Simulation summary

r2SCAN-D4//ωB97X-D3(BJ) gives the gas-phase dissociative ionization e⁻ + Sc(NEtMe)2(OH) → Sc(NEtMe)(OH) + NEtMe⁺ (rearranged) + 2 e⁻ (remark: not checked against measurements) a minimum energy thermochemically required for the reaction at 0 K of 8.83 eV.
HSE06 at r2SCAN's lattice gives a pair made of C replacing O and Ga replacing Al (C(O)–Ga(Al)) in alpha-Al2O3 (R-3c) (charge +3, C1 symmetry, local vibrational mode: the highest of 2) (remark: its lab check passed, but had no case like this) a harm. freq. of 1115 cm⁻¹.
HSE06 on r2SCAN geometries predicts that an O atom (bonded to 2 Ga and 1 Zn; 3.97 Å from the defect) at interstitial H (charge -1; as H on metal; nearest metals Ga at 1.5 Å, Ga at 2.6 Å, Ga at 2.8 Å, Ga at 3.1 Å and Zn at 3.1 Å) in amorphous Ga-Zn-O with Ga:Zn = 2:1 (remark: such values missed their lab check; a learned potential made the glass; usually not the lowest form at this charge; includes a lasting rearrangement of the glass) has a ¹⁷O quadrupolar coupling constant C_Q of 5.81 MHz.
PBEsol on HSE06 geometries gives a pair made of La replacing Hf and W replacing Hf (La(Hf)–W(Hf)) in monoclinic HfO2 (charge 0, spin 1/2, about C1 symmetry, nucleus: W with 7 O at 1.92 to 2.23 Å, part of the defect and with the most spin) a spin-up minus spin-down electron count in the atom's Voronoi cell of 0.664 electrons.